Calculated properties

[PBEsol ΔSCF on r2SCAN+rVV10 geometries] clean surface of InGaZnO4 in the amorphous phase, O atom (bonded to Ru, and to Zn of the surface) of intact adsorbed RuO4, coverage 0.86 per nm² (remark: its lab check passed, but had no case like this; one small patch, and a learned potential made the glass; less sure, as electrons probably drifted into a level that the hole pulls down): O 1s core-level binding energy (CLBE, from the surface's pre-adsorption vacuum level, aligned to one measured peak) = 536.83 eV, O 1s binding energy shift relative to the substrate peak = 0.74 eV
[harmonic transition-state theory on RPBE//rev-vdW-DF2] the reaction Mo(CH3NCH2)(N(CH3)2)3* → Mo(N(CH3)2)3* + CH3NCH2* on Mo(321): lg(k_fwd/s⁻¹) at 200 °C = 1.2, lg(k_fwd/s⁻¹) at 300 °C = 3.1, lg(k_fwd/s⁻¹) at 400 °C = 4.4, log10 of the reverse rate constant in s⁻¹ at 300 °C, per site at unit coverages = -9.3
[HSE] interstitial C defect in the near-interface region of a SiO2/4H-SiC(11-20) stack, 2.2 Å into the amorphous SiO2 from interface 1, bonded to 1 O + 1 Si at charge +2, bonded to 1 O + 2 Si at charge -2 (remark: one site in one model; one charge is only metastable; includes a wider rearrangement of the stack; this method missed its lab check; includes rebonding): E_vert(-1 → 0) − E_V in 4H-SiC = 1.74 eV, E(q = 0, geometry of q = -1) − E(q = 0, relaxed geometry) = 1.80 eV, mass-weighted distortion ΔQ (0/-1) = 6.3 amu^½ Å
[transition-state theory on rev-vdW-DF2//r2SCAN+rVV10] amorphous MoO3 with 4.1 OH per nm² (a model of molybdenum's native oxide), reaction aniline → C6H7N(H)* (in which the surface's O-H bond parts, with what it took from the surface in brackets), 1.46 nm² cell, gas at 10 Pa (remark: this method missed its lab check on sticking probabilities; an electron probably moves on adsorption; no saddle was found; one patch of a glass that a learned potential made; the adsorbed molecule is an ion; the product can fall back, so it assumes a further step that takes 1 s): log₁₀ of the net reaction rate per surface site (s⁻¹) at 150 °C, side reactions ignored = -1.7, log₁₀ of the net reaction rate per surface site (s⁻¹) at 250 °C, side reactions ignored = -4.1, log₁₀ of the net reaction rate per surface site (s⁻¹) at 350 °C, side reactions ignored = -5.7, log₁₀ of the net reaction rate per surface site (s⁻¹) at 450 °C, side reactions ignored = -6.8
[harmonic transition-state theory on r2SCAN+rVV10//rev-vdW-DF2] reaction Mo((CH3)3CNH)(NH2)* → Mo((CH3)3CNH2)(NH)* on Mo/N-terminated β-Mo2N(001) (remark: the same calculation in rev-vdW-DF2 missed its lab check on barriers): log10 of the reverse rate constant in s⁻¹ at 300 °C = 4.5
[HSE] wurtzite GaN with Ti on 18.8% of the cation sites and compensating vacancies on 6.25% of the cation sites, stress-free, one quasi-random Ga36Ti9N48 cell, single domain (remark: not checked against measurements): elastic tensor component C11 = 299 GPa, elastic tensor component C12 = 126 GPa, elastic tensor component C13 = 99 GPa, elastic tensor component C33 = 300 GPa, elastic tensor component C44 = 83 GPa
[PBEsol ΔSCF on r2SCAN+rVV10 geometries] bare (-111) surface of monoclinic ZrO2, C atom (bonded to H, O and 2 C) of intact adsorbed iPrOH, coverage 0.75 per nm² (remark: its lab check passed, but had no case like this): C 1s core-level binding energy (CLBE, from the surface's pre-adsorption vacuum level, aligned to one measured peak) = 291.78 eV
[RPBE//rev-vdW-DF2] the reaction SiBr2Cl2* → SiBr2Cl* + Cl* on Si/Ti-terminated C54-TiSi2(131) (axes a < b < c) (remark: it probably has a faster way to split; the reactant is unbound in this method, so this means little): activation energy (E_a) relative to the adsorbed reactant state = 0.05 eV
[r2SCAN-D4//PBE0-D3(BJ)] gas-phase reaction Zn(MeCp)2 → Zn(MeCp) + MeCp (remark: not checked against measurements): BDE at 298 K = 226.6 kJ mol⁻¹
[r²SCAN] anatase TiO2 in I41/amd, Ge on Ti's site: unpaired-spin count for q = +2 = 0.0, unpaired-spin count for q = +1 = 1, unpaired-spin count for q = 0 = 0.0
[optB88-vdW//rev-vdW-DF2] decomposition of adsorbed Si(CH3)2(OC(CH3)(CHC(CH3)(O))) to adsorbed Si(CH3)(OC(CH3)(CHC(CH3)(O))) and adsorbed CH3 on Ru(0001) (remark: not checked against measurements): Δ_rE for separately adsorbed species = -0.34 eV
[rev-vdW-DF2//r2SCAN+rVV10] Si2H6 adsorbed on amorphous Al2O3 with 7.2 F per nm², coverage 0.90 per nm², intact (remark: not checked against measurements; one small patch, and a learned potential made the glass; the surface is metastable, as it has a lower form): ΔE_ads (negative means binding) = -0.54 eV
[PBEsol ΔSCF on HSE06 geometries] SiO2 over Si3N4, N atom (bonded to 2 Si at 1.62 to 1.65 Å with an angle of 140°; 3.2 Å from the defect's centre; 2.5 Å into the amorphous Si3N4 from the interface) at a Si dangling bond (backed by two N and one O) (charge -1; 0.2 Å into the amorphous Si3N4 from the interface) in a stack (remark: atoms' shifts narrowly missed their lab check; one small model of the interface): N 1s binding energy shift with respect to the same atom without the defect = -2.38 eV, N 1s initial-state shift referenced to the same atom without the defect = -2.14 eV, final-state relaxation contribution to the N 1s BE shift vs. the same atom with no defect = -0.24 eV
[transition-state theory on r2SCAN+rVV10] amorphous Si3N4 with 4.3×10¹⁴ cm⁻² NH2 and 4.3×10¹⁴ cm⁻² NH, reaction [C2H3O2]* + RuCp2 → C5H5* + [C2H3O2]Ru(C5H5) (RuCp2 = bis(cyclopentadienyl)ruthenium) at a full inhibitor layer of acetic acid (bound by AcOH + NH2* → C2H3O2* + NH3; 4.3 per nm²), less one molecule per cell,, 1.16 nm² cell, gas at 10 Pa (remark: not checked against measurements; from a constrained structure, not a true saddle; its edge-sharing tetrahedra may be unusually reactive; one patch of a glass that a learned potential made; the slab has a lower form; with estimated vibrations): log10 of the pre-exponential factor for the reaction from the adsorbed state in s⁻¹ at 250 °C = 11.8, log10 k_fwd (k_fwd in s⁻¹, adsorbed reactant) at 250 °C = -34.6
[r2SCAN+rVV10] uncovered (110) face of tungsten, C atom (in C4H10Ga; bonded to 3 H and C; C-C 1.53 Å) of reacted GaEt3 (split into C4H10Ga (on W) and C2H5 (on W)), coverage 0.88 per nm² (remark: other products may be lower): d_C-H = 1.09 angstrom, vertical distance above the highest heavy atom of the adsorbate-free surface = 4.2 angstrom
[PBEsol on HSE06 geometries] a-Al2O3 on a-InGa3Zn2O8, model's 19 Ga atoms bonded to four O in the amorphous InGa3Zn2O8 in a stack (remark: atoms' shifts narrowly missed their lab check; one small model of the interface): average initial-state Ga 2p core-level shift relative to the mean binding energy inside the amorphous InGa3Zn2O8 = 0.05 eV, lowest initial-state shift ΔE_B of the Ga 2p level relative to its mean in the interior of the amorphous InGa3Zn2O8 = -0.47 eV, max. initial-state Ga 2p BE shift (vs. mean BE inside the a-InGa3Zn2O8) = 0.54 eV
[B2GP-PLYP-D3(BJ)//ωB97X-D3(BJ)] gaseous VBr3, name: vanadium tribromide (remark: not checked against measurements; an electronic state is unsure): AIE = 8.26 eV, vertical electron affinity = 2.70 eV, AEA = 3.19 eV
[ωB97M-V//ωB97X-D3(BJ)] gaseous (CH3)2NCHCH2CH3 (remark: not checked against measurements; the ion is at best metastable): AEA = -0.26 eV
[r2SCAN+rVV10] H-terminated Si(100)-(2×1), one H per dimer atom, after substituting F for 5.1 H per nm², 1.18 nm² cell (remark: from a provisional projection): mean F-Si ICOHP for added F bonded to 1 Si = -8.10 eV, ICOBI-derived mean bond order of F–Si bonds formed by added F having 1 Si in the first coordination shell = 0.66
[HSE06 (relaxed in HSE06)] interstitial O in amorphous Ga-Zn oxide (Ga:Zn = 1:1), at a site where it rests at charge 0 as a peroxide ion, with O bonded to Ga at 1.98 Å, Zn at 2.15 Å, and O bonded to Ga at 1.92 Å, Zn at 1.98 Å, Zn at 2.15 Å (remark: a learned potential made the glass; not checked against measurements, and a related check on crystals missed; one site in one model): effective electron correlation energy (U) = -0.70 eV
[transition-state theory on ωB97M-V//r2SCAN+rVV10] AlN(0001) with 0.75 ML NH2 + 0.25 ML NH3 on the surface Al atoms, reaction NH2* + AcOH → OAc* + NH3 (AcOH = acetic acid), 1.00 nm² cell, gas at 10 Pa (remark: r2SCAN+rVV10 missed its lab check on sticking probabilities; a lower path may exist; the polar slab has an unscreened field; with estimated vibrations): log₁₀ of the net reaction rate per surface site (s⁻¹) at 150 °C, side reactions ignored = -27.0, log₁₀ of the net reaction rate per surface site (s⁻¹) at 250 °C, side reactions ignored = -21.9, log₁₀ of the net reaction rate per surface site (s⁻¹) at 350 °C, side reactions ignored = -18.4, log₁₀ of the net reaction rate per surface site (s⁻¹) at 450 °C, side reactions ignored = -15.8
[harmonic transition-state theory on rev-vdW-DF2] C2H5 + O → C2H4 + OH reaction with all species adsorbed on Rh(111) (remark: this method missed its lab check on barriers): log10 of the forward rate constant in site⁻¹ s⁻¹ at 200 °C and unit coverages = 2.8, log10 of the forward rate constant in site⁻¹ s⁻¹ at 300 °C and unit coverages = 4.5, log10 of the forward rate constant in site⁻¹ s⁻¹ at 400 °C and unit coverages = 5.7, log10 of the reverse rate constant in s⁻¹ at 300 °C, per site at unit coverages = 3.7
[r2SCAN+rVV10 with HSE06 band edges] zinc-blende InP in F-43m, As on P's site, with the pure elements as reservoirs (remark: not checked against measurements): formation energy ΔE_f with the Fermi level at the center of the bandgap = 0.02 eV, lowest-formation-energy charge state at midgap = 0.00 e
[PBE0-D3(BJ)//ωB97X-D3(BJ)] gas-phase dissociative electron attachment e⁻ + Ge(allyl)2 → Ge(allyl)⁻ + allyl (remark: not checked against measurements): thermochemical threshold at 0 K = 1.31 eV